DFT results

r²SCAN+rVV10 run on Ta3VCo2 (space group Fmm2) finished: density of states within about 0.2 eV of the Fermi level = 0.877 states/eV per atom